First-principles data

r2SCAN run on CoSi (cobalt monosilicide) in P213, point defect S_i, preferred site, S with 3 Co and 2 Si as neighbors, host Si displaced from regular lattice positions (remark: rough, from a coarse k-mesh) finished: relaxation volume = 22.5 Å³
DD-r2SCAN run on bixbyite yttrium sesquioxide, point defect Sb_Y, most stable configuration of each charge state (remark: not checked against measurements) finished: relaxation volume (charge 0) = 2.1 Å³, slope of the formation energy with tensile biaxial strain in the (001) plane (charge 0) = -21 meV/%, slope of the formation energy with tensile strain under uniaxial stress along [110] (charge 0, minimum over orientations) = -9 meV/%, slope of the formation energy with tensile strain under uniaxial stress along [110] (charge 0, maximum over orientations) = -8 meV/%
DD-r2SCAN run on C in Fd-3m, Al on C's site next to Ge on C's site, in its lowest form at each charge (remark: the pair may not be bound) finished: relaxation volume (charge -1, Fermi level at the valence band top) = 20.8 Å³, relaxation volume (charge -1, Fermi level at the conduction band bottom) = 20.0 Å³, slope of the formation energy with tensile biaxial strain in the (001) plane (charge -1, Fermi level at the valence band top) = -1089 meV/%, slope of the formation energy with tensile strain under uniaxial stress along [110] (charge -1, Fermi level at the valence band top, minimum over orientations) = -581 meV/%, slope of the formation energy with tensile strain under uniaxial stress along [110] (charge -1, Fermi level at the valence band top, maximum over orientations) = -497 meV/%
DD-r2SCAN run on monoclinic hafnium(IV) oxide, La_Hf-V_O, most stable configuration of each charge state (remark: not checked against measurements) finished: relaxation volume (charge 0) = 7.7 Å³
r2SCAN run on Nb2N in P-31m, O migration by the interstitial mechanism, at the highest saddle for diffusion in three dimensions, O next to 4 Nb and 3 N (remark: rough, from a coarse k-mesh) finished: relaxation volume = 7.7 Å³
r2SCAN run on cubic gallium monophosphide, Cd_Ga-H_i, most stable configuration of each charge state (remark: the pair may not be bound; not checked against measurements) finished: relaxation volume (charge -2, Fermi level at the valence band top) = 12.3 Å³, relaxation volume (charge -2, Fermi level at the conduction band bottom) = 18.4 Å³, slope of the formation energy with tensile biaxial strain in the (001) plane (charge -2, Fermi level at the valence band top, minimum over orientations) = -79 meV/%, slope of the formation energy with tensile biaxial strain in the (001) plane (charge -2, Fermi level at the valence band top, maximum over orientations) = -77 meV/%, slope of the formation energy with tensile strain under uniaxial stress along [110] (charge -2, Fermi level at the valence band top, minimum over orientations) = -47 meV/%, slope of the formation energy with tensile strain under uniaxial stress along [110] (charge -2, Fermi level at the valence band top, maximum over orientations) = -30 meV/%
r2SCAN run on 4H-SiC in P63mc, Ti on Si's site next to interstitial O, in its lowest form at each charge (remark: not checked against measurements) finished: relaxation volume (charge 0) = 15.1 Å³, slope of the formation energy with tensile biaxial strain in the (001) plane (charge 0) = -249 meV/%, slope of the formation energy with tensile strain under uniaxial stress along [100] (charge 0, minimum over orientations) = -118 meV/%, slope of the formation energy with tensile strain under uniaxial stress along [100] (charge 0, maximum over orientations) = -63 meV/%
r2SCAN run on WSi2 in I4/mmm, C trapped at a vacancy of W, C next to 5 Si (remark: rough, from a coarse k-mesh) finished: relaxation volume = 1.3 Å³
r2SCAN run on elemental silicon-I, Zn_Si-H_i, most stable configuration of each charge state finished: relaxation volume (charge 0) = 9.9 Å³, slope of the formation energy with tensile biaxial strain in the (001) plane (charge 0, minimum over orientations) = -84 meV/%, slope of the formation energy with tensile biaxial strain in the (001) plane (charge 0, maximum over orientations) = -71 meV/%, slope of the formation energy with tensile strain under uniaxial stress along [110] (charge 0, minimum over orientations) = -67 meV/%, slope of the formation energy with tensile strain under uniaxial stress along [110] (charge 0, maximum over orientations) = 1 meV/%
r2SCAN run on α-aluminum(III) oxide, Hf_Al-O_i, most stable configuration of each charge state (remark: not checked against measurements) finished: relaxation volume (charge +2, Fermi level at the valence band top) = 20.0 Å³, relaxation volume (charge +2, Fermi level at the conduction band bottom) = 35.9 Å³
r2SCAN run on bixbyite diindium trioxide, Mg_In-V_In, most stable configuration of each charge state (remark: not checked against measurements) finished: relaxation volume (charge -1, Fermi level at the valence band top) = -2.8 Å³, relaxation volume (charge -1, Fermi level at the conduction band bottom) = -8.2 Å³
PBEsol run on fcc metallic silver, Nb_Ag-V_Ag, at the global minimum of its migration energy profile (remark: a rival form or path lies close; this method missed its lab check) finished: relaxation volume = -4.1 Å³
r2SCAN run on Al3Zr4 in P6/mmm, O_i-V_Al finished: relaxation volume (189-site supercell) = 6.6 Å³, distance from the defect atom to the nearest Zr atom = 2.01 Å, distance from the O defect atom to the center of the vacant site = 2.66 Å
DD-r2SCAN run on m-zirconium(IV) oxide, F_O-Nb_Zr, most stable configuration of each charge state (remark: not checked against measurements) finished: relaxation volume (charge 0) = 2.4 Å³
HSE06 run on β-Ga2O3 in C2/m, Cl on O's site next to Mg on Ga's site, in its lowest form at each charge (remark: not checked against measurements) finished: relaxation volume (charge +1, Fermi level at the valence band top) = 13.5 Å³, relaxation volume (charge +1, Fermi level at the conduction band bottom) = 20.9 Å³
HSEsol run on wurtzite zinc monoxide in P63mc, Li_Zn-Li_Zn, most stable configuration of each charge state (remark: the pair may not be bound; not checked against measurements) finished: relaxation volume (charge -2, Fermi level at the valence band top) = -5.9 Å³, relaxation volume (charge -2, Fermi level at the conduction band bottom) = -10.6 Å³, slope of the formation energy with tensile biaxial strain in the (001) plane (charge -2, Fermi level at the valence band top) = 67 meV/%, slope of the formation energy with tensile strain under uniaxial stress along [100] (charge -2, Fermi level at the valence band top, minimum over orientations) = 17 meV/%, slope of the formation energy with tensile strain under uniaxial stress along [100] (charge -2, Fermi level at the valence band top, maximum over orientations) = 19 meV/%